Computed values

| Compound | Symmetry | Case | Method | Remark | Result |
|---|---|---|---|---|---|
| CuPt2W | No. 123 | +0.75% biaxial strain parallel to (100) | HISS+SOC | - | calculated band gap 0.0 eV |
| ZrRuN | P4/nmm | - | MACE-MPA-0 (machine-learned potential) | - | bulk modulus 241 GPa |
| ordered Ga0.2Al0.8As | No. 82 | - | DFT (r2SCAN) | - | static k value 11 |
| Al5CuRh4 | No. 187 | - | vdW-DF-C09 | - | average DOS within approximately ±0.2 eV of the Fermi level 0.595 states/eV per atom |
| FeMnTe2 | No. 115 | - | N12-SX | - | calculated band gap 0.0 eV |
| ZnCuNb | No. 187 | in the NbIrZn lattice | DFT-PBEsol | without LO-TO splitting | highest Γ-point phonon frequency 228 cm^-1 |
| NbRhZn | I4mm | - | DFT (r2SCAN) | - | average DOS within approximately ±0.2 eV of the Fermi level 0.641 states/eV per atom; average electron speed at the Fermi level 2.927 10⁵ m/s; Drude plasma energy ħω_p averaged over directions 3.366 eV; intraband plasma frequency ω_p (E ∥ ab) 3.263 eV; intraband plasma energy for polarisation parallel to the c axis 3.563 eV; directionally averaged resistivity–mean free path product 15.45 10⁻¹⁶ Ω m² |
| BiSr3Br3 | No. 221 | - | DFT-PBEsol | - | average volume per atom 37 Å³/atom |
| Cu4As | No. 87 | - | PET-OMAD-S (machine-learned potential) | - | min. optical phonon freq. at Γ (imag. as negative) 108.5 cm^-1 |
| Pt2ZrMgSr | No. 119 | in the SrMgTiPt2 lattice | DFT-PBEsol | - | (ρλ)_c 17.67 10⁻¹⁶ Ω m² |
| Ti2AuAgAl2 | P-6m2 | - | DFT-PBEsol | - | intrinsic resistivity at 300 K 44 μΩ cm |
| InGeTe2 | No. 166 | +0.5% [1-100] uniaxial strain | PET-OMat-S (machine-learned potential) | - | min. optical phonon freq. at Γ (imag. as negative) 47.99 cm^-1 |
| ordered Ti0.25Zr0.75S0.25Se1.75 | No. 156 | (0001) plane strained biaxially by +1%, remaining dimensions unchanged | HISS+SOC | - | calculated band gap 1.0 eV |
| ordered CuIn0.5Al0.5S1.5Se0.5 | No. 1 | - | vdW-DF-cx | - | average volume per atom 21 Å³/atom |
| Tl3Ce3Se2STe3 | No. 8 | - | DFT-PBEsol | - | average volume per atom 32 Å³/atom |
| LaZn2Ge2 | C2/m | - | MACE-MPA-0 (machine-learned potential) | - | formation energy from the elements -0.5 eV per atom |
| Sn3Hf2S10 | No. 164 | - | MACE-MPA-0+D3(BJ) (machine-learned potential) | - | bulk modulus 43 GPa |
| AlZr2Cd | No. 123 | - | DFT (LDA) | without LO-TO splitting | highest Γ-point phonon frequency 315 cm^-1 |
| Si5C3 | No. 160 | -2% [0001] uniaxial strain | DFT (r2SCAN) | - | mean ε_trans 0.639 % |
| Cd3HgS2Se2 | R3m | +2% biaxial strain in the (10-10) plane | Stillinger-Weber (force field) | without LO-TO splitting | highest Γ-point phonon frequency 352 cm^-1 |
| CsKH4N2 | Pm | - | DFT-PBEsol | - | min. optical phonon freq. at Γ (imag. as negative) -59.93 cm^-1; orientationally averaged electronic relative permittivity ε_r,∞ 2.851; directionally averaged long-wavelength refractive index 1.688 |
| ordered AgCdInTe0.5Se2.5 | No. 1 | - | mBEEF | doubtful: it includes the strain energy of another functional's geometry | formation energy from the elements -0.5 eV per atom |
| CrMo | Fd-3m | on the lattice of VMo | DFT (LDA) | - | largest local magnetic moment (spin contribution) 0.000 μ_B |
| GaBNP | No. 156 | (10-10) plane strained biaxially by -4.5%, remaining dimensions unchanged | DFT-PBEsol | - | E(ε) − E(0) 75.63 meV atom⁻¹; average in-plane stress (σ_xx + σ_yy)/2 (tensile > 0) -24.88 GPa |